monoclinic Zn3AlSb3 in C2, non-spin-polarized; r²SCAN+rVV10; calculated direct band gap 0.09 eV
rhombohedral Li2CoCrO4 in R-3m; r²SCAN+U; maximum local magnetic moment 2.39 Bohr magnetons; saturation magnetization 0.00 T; min(E_non-FM) − EFM -75 meV per magnetic atom
hexagonal AlPO4 in P-6m2; DFT (r2SCAN); net spin moment 0.00 μB per atom
Pt2In2Te5 in P-3m1; r²SCAN+rVV10; volumetric mass density 8.33 g cm⁻³; E_compound − E_competing phases 44 meV/atom; E_coh 3.75 eV atom⁻¹; density of states at the Fermi energy 0.22 per eV per atom
tetragonal Ca4P2Te in I-42d, (110) face; DFT (r2SCAN); surface formation energy 0.78 J m⁻²
RaTl2GePo4 in P-421c, (211) surface; DFT (r2SCAN); surface formation energy 0.26 J m⁻²
W3B in R-3c, (10-14) surface; DFT (r2SCAN); surface formation energy 2.68 J m⁻²
triclinic Zn3WO5 in P1; DFT (r2SCAN); formation energy per atom -1.73 eV atom⁻¹